| Formula | Space group | Case | Method | Computed smallest direct gap [eV] |
|---|---|---|---|---|
| rhombohedral CS₂ | R3̄c | at p = 1 GPa | rVV10 | 2.502 |